Calculated properties

A neutral missing O atom (v_{O}) (4-fold site) in Ba2BiNbO6 [I4/m] (40-atom supercell, referenced to the pure elements) was studied in HSE06 hybrid DFT (remark: doubtful: it includes the strain energy of another functional's geometry), where its defect formation energy equals 3.7 eV. NiCu5(11-20) [P-3m1] (7.5 Å thick layer) was studied in r2SCAN meta-GGA, where its theoretical band gap equals 0.0 eV. Within PET-MAD-S 1.6 (machine-learned potential), Hg5S2Se3 [Cm] is found to have a shear modulus (Hill average) of 13.03 GPa, a Young's modulus (Hill average) of 35.90 GPa, a highest zone-centre vibration of the computed cell of 261.7 cm⁻¹, a Poisson's ratio (Hill average) of 0.378, a longitudinal speed of sound in a polycrystal of 2.944 km/s and a transverse speed of sound in a polycrystal of 1.304 km/s. Within HSE03, WAlO4(110) [C2/m] (4.8 Å thick layer) is found to have an electron affinity of 3.6 eV. Co8Al(001) [I4/mmm] (5.2 Å thick layer) was studied in GGA-PBEsol, where its density of states within about 0.2 eV of the Fermi level equals 1.348 states/eV per atom, its spin polarisation near the Fermi level equals -75.64 % and its largest spin moment on one atom equals 1.781 μB. Cu2CdSiS3Se(010) [Cm] (7.7 Å thick layer) was studied in HISS, where its theoretical smallest direct gap equals 3.165 eV. Within r2SCAN meta-GGA, a neutral Ag interstitial in CaAu10Ag2 [P-1] (26-atom cell, from the pure elements) is found to have a defect formation energy of 0.4 eV. Rh at the Co position (Rh_{Co}) (site 5 of 5) in Co5Ni3Ag2 [P3m1] (with 20% rhodium) was studied in GGA-PBEsol, where its density of states within about 0.4 eV of the Fermi level equals 1.133 states/eV per atom, its spin polarisation near the Fermi level equals -55.17 %, its net spin moment of the cell equals 9.47 μB and its largest spin moment on one atom equals 1.858 μB. strontium metatantalate [P-31m] was studied in DFT-LDA (remark: doubtful: it includes the strain energy of another functional's geometry), where its energy of formation equals -3.3 eV per atom. Within HSE06+D3, a freestanding sheet of aluminum oxychloride [Pca2_1] (1L) is found to have a mean distance to the nearest neighbour of 1.880 Å, a height between the outermost atoms of 5.502 Å, a lattice constant a of 4.937 Å and a lattice constant b of 5.521 Å. ScSbO4 [Cmmm] was studied in r2SCAN meta-GGA, where its bulk modulus equals 193 GPa. Within HISS, a neutral missing Zr atom (v_{Zr}) in Sc3ZrO [Pm-3m] (40 atoms/cell) is found to have a density of states within about 0.4 eV of the Fermi level of 0.965 states/eV per atom. Within GGA-PBEsol, MoCoNiSi3 [Pm] is found to have a volume of 13 Å³ per atom. A film, in (001) orientation, of Sc2Zr2N3 (thickness ≈ 11 Å, indices referred to the ordered cell, Sn substituted for the outermost Zr) was studied in HSE06 hybrid DFT, where its work function equals 3.1 eV. Within HSE06 hybrid DFT, Mo at the Ti position (Mo_{Ti}) (site 2 of 2) in Zr4Ti3N7 [P-1] (substituted fraction x = 1/6) is found to have a substitution energy of 2.9 eV. Cs2TaI6 [Fm-3m] was studied in PET-OMat-S (machine-learned potential), where its shear modulus (Hill average) equals 2.20 GPa, its Young's modulus (Hill average) equals 5.97 GPa, its elastic constant C11 equals 8.16 GPa, its elastic constant C12 equals 6.54 GPa, its elastic constant C44 equals 4.16 GPa and its Poisson's ratio (Hill average) equals 0.359. Within r2SCAN meta-GGA, a neutral Ti vacancy in Li2BaTiO4 [I-42m] (32-atom cell, from the pure elements) (remark: doubtful) is found to have a defect formation energy of 14.9 eV. Zn7S3Te4 [Imm2] was studied in r2SCAN meta-GGA, where its volume equals 24 Å³ per atom. Within HSE06 hybrid DFT, SrAgBi(11-20) [R-3m] (10.0 Å thick layer) (remark: doubtful: it includes the strain energy of another functional's geometry) is found to have a surface energy of 0.5 J/m². Within r2SCAN meta-GGA, LaNiSi2(11-20) [R-3m] (5.9 Å thick layer) is found to have a surface energy of 1.3 J/m². Pd6ZnIn5 [C2/m] was studied in GGA-PBEsol (remark: doubtful: it relaxed to a cell whose proportions differ from the given one's by over 8%; without LO-TO splitting), where its top optical phonon equals 181 cm⁻¹. Within DFT-LDA, CoPtNiAl [R3m] is found to have a density of states within about 0.2 eV of the Fermi level of 1.206 states/eV per atom, a mean Fermi velocity of 2.382 10⁵ m/s, a spin polarisation near the Fermi level of -45.01 % and a largest spin moment on one atom of 1.002 μB. Within r2SCAN+D3(BJ), 6H-lead iodide [P3m1] is found to have a theoretical smallest direct gap of 2.655 eV. Measurements on PbI2 (hexagonal, P-3m1) find a band gap of 2.3 eV (300 K, direct). A neutral missing Al atom (v_{Al}) in Hf2Ga2Al [P4/mbm] (40-atom supercell, referenced to the pure elements) was studied in r2SCAN meta-GGA, where its defect formation energy equals 1.9 eV.